{"compound": "NaMg4Sc", "space_group": "F-43m", "system": "neutral Sc-on-Na antisite defect, 24-atom host supercell, chemical potentials taken from the elemental phases", "method": "PBEsol", "energy of formation [eV]": -0.8}
{"compound": "epsilon-Ag3Sn", "space_group": "Pmmn", "system": "(100) surface, 4.8 Å film", "method": "PBEsol", "computed E_gap [eV]": 0.0, "experiment": "bulk Ag3Sn (Pmmn): band gap = 0 eV (a metal, no gap)"}
{"compound": "Co2SiGe", "space_group": "P2_1", "method": "r2SCAN", "formation energy [eV per atom]": -0.2}
{"compound": "CuPt", "space_group": "P4/mmm", "method": "LAK", "remark": "doubtful: the cell and its end members may not have kept one structure", "alloy formation energy referenced to the Fm-3m phases of copper and platinum [meV/atom]": -196.8}